Na2LiRuF6 (P2_1/c) by r2SCAN meta-GGA -> electron density-of-states effective mass 28 m0, effective conduction band density of states (300 K) 3.7e+21 per cm³, energy distance to the next-lowest conduction band with the same spin orientation 0.00 eV, opposite-spin CB edge relative to the overall CB minimum 1.60 eV, valence-band hole effective mass 34 m0, hole density-of-states effective mass 18 m0
C7H5ClN4 (P-1) by r2SCAN+rVV10 -> electron density-of-states effective mass 8.6 m0, effective conduction band density of states (300 K) 6.3e+20 per cm³, spacing of the two lowest CBs 0.10 eV, valence-band hole effective mass 3.6 m0, hole density-of-states effective mass 4.3 m0, effective DOS Nv (T = 300 K) 2.2e+20 per cm³
PtS2 (P63mc) by r2SCAN+rVV10 -> electron density-of-states effective mass 1.2 m0, effective conduction band density of states (300 K) 3.1e+19 per cm³, spacing of the two lowest CBs 0.80 eV, valence-band hole effective mass 1.9 m0, hole density-of-states effective mass 8.1 m0, effective DOS Nv (T = 300 K) 5.8e+20 per cm³
Na2CaZrSe4 (P2/m) by r2SCAN+rVV10 -> electron density-of-states effective mass 0.96 m0, effective conduction band density of states (300 K) 2.4e+19 per cm³, spacing of the two lowest CBs 1.20 eV, valence-band hole effective mass 0.58 m0, hole density-of-states effective mass 0.94 m0, effective DOS Nv (T = 300 K) 2.3e+19 per cm³
CaAg2SnS4 (I222) by r2SCAN meta-GGA -> electron density-of-states effective mass 0.36 m0, effective conduction band density of states (300 K) 5.5e+18 per cm³, spacing of the two lowest CBs 1.00 eV, valence-band hole effective mass 0.47 m0, hole density-of-states effective mass 0.56 m0, effective DOS Nv (T = 300 K) 1e+19 per cm³
Ge7Si9 (P1) by r2SCAN meta-GGA -> electron density-of-states effective mass 1.1 m0, effective conduction band density of states (300 K) 2.8e+19 per cm³, spacing of the two lowest CBs 0.01 eV, valence-band hole effective mass 0.28 m0, hole density-of-states effective mass 0.81 m0, effective DOS Nv (T = 300 K) 1.8e+19 per cm³
CuCdCr4O8 (I-4m2) by r2SCAN+U -> electron density-of-states effective mass 9.7 m0, effective conduction band density of states (300 K) 7.6e+20 per cm³, energy distance to the next-lowest conduction band with the same spin orientation 2.43 eV, valence-band hole effective mass 7.6 m0, hole density-of-states effective mass 9.9 m0, effective DOS Nv (T = 300 K) 7.9e+20 per cm³
Rb2TlAcF8 (P2/m) by r2SCAN meta-GGA -> electron density-of-states effective mass 1.1 m0, effective conduction band density of states (300 K) 2.9e+19 per cm³, spacing of the two lowest CBs 3.48 eV, valence-band hole effective mass 14 m0, hole density-of-states effective mass 13 m0, effective DOS Nv (T = 300 K) 1.2e+21 per cm³
SnVF4 (C2/c) by r2SCAN+U -> electron density-of-states effective mass 1.7 m0, effective conduction band density of states (300 K) 5.6e+19 per cm³, energy distance to the next-lowest conduction band with the same spin orientation 1.03 eV, valence-band hole effective mass 22 m0, hole density-of-states effective mass 20 m0, effective DOS Nv (T = 300 K) 2.2e+21 per cm³
RbMgH3 (R-3m) by r2SCAN meta-GGA -> electron density-of-states effective mass 0.41 m0, effective conduction band density of states (300 K) 6.7e+18 per cm³, spacing of the two lowest CBs 1.31 eV, valence-band hole effective mass 1.1 m0, hole density-of-states effective mass 2.6 m0, effective DOS Nv (T = 300 K) 1.1e+20 per cm³
CaRuO3 (Cmcm) by r2SCAN meta-GGA -> electron density-of-states effective mass 2.9 m0, effective conduction band density of states (300 K) 1.3e+20 per cm³, energy distance to the next-lowest conduction band with the same spin orientation 0.02 eV, valence-band hole effective mass 2.4 m0, hole density-of-states effective mass 14 m0, effective DOS Nv (T = 300 K) 1.4e+21 per cm³
double perovskite Ba2CdWO6 (Fm-3m) by r2SCAN meta-GGA -> electron density-of-states effective mass 4.0 m0, effective conduction band density of states (300 K) 2e+20 per cm³, spacing of the two lowest CBs 0.59 eV, valence-band hole effective mass 0.83 m0, hole density-of-states effective mass 9.2 m0, effective DOS Nv (T = 300 K) 7e+20 per cm³
C10H10O4 (P2_1/c) by r2SCAN+rVV10 -> electron density-of-states effective mass 3.3 m0, effective conduction band density of states (300 K) 1.5e+20 per cm³, spacing of the two lowest CBs 0.06 eV, valence-band hole effective mass 5.9 m0, hole density-of-states effective mass 6.3 m0, effective DOS Nv (T = 300 K) 4e+20 per cm³
Pr2Ta2O7Cl2 (C2/m) by r2SCAN meta-GGA -> electron density-of-states effective mass 6.1 m0, effective conduction band density of states (300 K) 3.8e+20 per cm³, spacing of the two lowest CBs 0.27 eV, valence-band hole effective mass 2.7 m0, hole density-of-states effective mass 5.1 m0, effective DOS Nv (T = 300 K) 2.9e+20 per cm³
CsAu2AsS4 (I222) by r2SCAN+rVV10 -> electron density-of-states effective mass 2.4 m0, effective conduction band density of states (300 K) 9.2e+19 per cm³, spacing of the two lowest CBs 1.21 eV, valence-band hole effective mass 0.80 m0, hole density-of-states effective mass 0.91 m0, effective DOS Nv (T = 300 K) 2.2e+19 per cm³
Tl2Al2O(PO4)2 (P-1) by r2SCAN meta-GGA -> electron density-of-states effective mass 2.0 m0, effective conduction band density of states (300 K) 7.1e+19 per cm³, spacing of the two lowest CBs 0.92 eV, valence-band hole effective mass 4.1 m0, hole density-of-states effective mass 6.7 m0, effective DOS Nv (T = 300 K) 4.4e+20 per cm³
Cu2SnCl6 (R3) by r2SCAN+rVV10 -> electron density-of-states effective mass 0.57 m0, effective conduction band density of states (300 K) 1.1e+19 per cm³, spacing of the two lowest CBs 2.90 eV, valence-band hole effective mass 4.1 m0, hole density-of-states effective mass 8.5 m0, effective DOS Nv (T = 300 K) 6.2e+20 per cm³
RhTaO4 (P2/c) by r2SCAN meta-GGA -> electron density-of-states effective mass 0.90 m0, effective conduction band density of states (300 K) 2.1e+19 per cm³, spacing of the two lowest CBs 0.15 eV, valence-band hole effective mass 1.7 m0, hole density-of-states effective mass 2.5 m0, effective DOS Nv (T = 300 K) 1e+20 per cm³
CsGdPo2 (R-3m) by r2SCAN+rVV10 -> electron density-of-states effective mass 0.99 m0, effective conduction band density of states (300 K) 2.5e+19 per cm³, energy distance to the next-lowest conduction band with the same spin orientation 0.16 eV, valence-band hole effective mass 0.54 m0, hole density-of-states effective mass 0.98 m0, effective DOS Nv (T = 300 K) 2.4e+19 per cm³
Sr2Ru3O10 (P-1) by r2SCAN meta-GGA -> electron density-of-states effective mass 6.2 m0, effective conduction band density of states (300 K) 3.9e+20 per cm³, energy distance to the next-lowest conduction band with the same spin orientation 0.01 eV, valence-band hole effective mass 2.9 m0, hole density-of-states effective mass 6.4 m0, effective DOS Nv (T = 300 K) 4e+20 per cm³
KPaO2S (P4mm) by r2SCAN meta-GGA -> electron density-of-states effective mass 8.5 m0, effective conduction band density of states (300 K) 6.3e+20 per cm³, spacing of the two lowest CBs 0.04 eV, valence-band hole effective mass 1.3 m0, hole density-of-states effective mass 2.1 m0, effective DOS Nv (T = 300 K) 7.7e+19 per cm³
BaBiCoO4 (P-1) by r2SCAN+U -> electron density-of-states effective mass 18 m0, effective conduction band density of states (300 K) 1.9e+21 per cm³, energy distance to the next-lowest conduction band with the same spin orientation 0.00 eV, valence-band hole effective mass 21 m0, hole density-of-states effective mass 12 m0, effective DOS Nv (T = 300 K) 1.1e+21 per cm³
C14H18MgO (C2/c) by r2SCAN+rVV10 -> electron density-of-states effective mass 3.6 m0, effective conduction band density of states (300 K) 1.7e+20 per cm³, spacing of the two lowest CBs 0.12 eV, valence-band hole effective mass 19 m0, hole density-of-states effective mass 15 m0, effective DOS Nv (T = 300 K) 1.5e+21 per cm³
AgHg2AlS4 (I-42m) by r2SCAN meta-GGA -> electron density-of-states effective mass 0.14 m0, effective conduction band density of states (300 K) 1.4e+18 per cm³, spacing of the two lowest CBs 2.79 eV, valence-band hole effective mass 1.7 m0, hole density-of-states effective mass 5.6 m0, effective DOS Nv (T = 300 K) 3.4e+20 per cm³
KLiMoCl6 (Cc) by r2SCAN+U+rVV10 -> electron density-of-states effective mass 14 m0, effective conduction band density of states (300 K) 1.3e+21 per cm³, energy distance to the next-lowest conduction band with the same spin orientation 0.00 eV, opposite-spin CB edge relative to the overall CB minimum 1.18 eV, valence-band hole effective mass 5.4 m0, hole density-of-states effective mass 4.0 m0
Na6O(AsO4)Br (F-43m) by r2SCAN meta-GGA -> electron density-of-states effective mass 0.42 m0, effective conduction band density of states (300 K) 6.7e+18 per cm³, spacing of the two lowest CBs 2.93 eV, energy separation between the two highest valence bands 0.00 eV
M-YbTaO4 by r2SCAN meta-GGA -> electron density-of-states effective mass 13 m0, effective conduction band density of states (300 K) 1.2e+21 per cm³, energy distance to the next-lowest conduction band with the same spin orientation 0.00 eV, opposite-spin CB edge relative to the overall CB minimum 3.43 eV, valence-band hole effective mass 4.1 m0, hole density-of-states effective mass 2.7 m0
Ni5Nb(PO4)6 (R3) by r2SCAN+U -> electron density-of-states effective mass 6.4 m0, effective conduction band density of states (300 K) 4e+20 per cm³, energy distance to the next-lowest conduction band with the same spin orientation 0.08 eV, valence-band hole effective mass 45 m0, hole density-of-states effective mass 18 m0, effective DOS Nv (T = 300 K) 2e+21 per cm³
Fr2CdFe(CN)6 (Fm-3m) by r2SCAN meta-GGA -> electron density-of-states effective mass 0.58 m0, effective conduction band density of states (300 K) 1.1e+19 per cm³, spacing of the two lowest CBs 0.13 eV, valence-band hole effective mass 4.8 m0, hole density-of-states effective mass 15 m0, effective DOS Nv (T = 300 K) 1.5e+21 per cm³
FeCm3O6 (Cmc2_1) by r2SCAN+U -> electron density-of-states effective mass 20 m0, effective conduction band density of states (300 K) 2.2e+21 per cm³, energy distance to the next-lowest conduction band with the same spin orientation 0.00 eV, valence-band hole effective mass 9.8 m0, hole density-of-states effective mass 10 m0, effective DOS Nv (T = 300 K) 8.4e+20 per cm³
Zn2Sn2Sb3As (C2) by r2SCAN+rVV10 -> electron density-of-states effective mass 0.024 m0, effective conduction band density of states (300 K) 9.4e+16 per cm³, spacing of the two lowest CBs 0.73 eV, valence-band hole effective mass 0.24 m0, hole density-of-states effective mass 0.48 m0, effective DOS Nv (T = 300 K) 8.4e+18 per cm³
Na2PbVBr6 (R3) by r2SCAN+U+rVV10 -> electron density-of-states effective mass 1.8 m0, effective conduction band density of states (300 K) 6e+19 per cm³, energy distance to the next-lowest conduction band with the same spin orientation 0.17 eV, opposite-spin CB edge relative to the overall CB minimum 0.45 eV, valence-band hole effective mass 6.7 m0, hole density-of-states effective mass 6.9 m0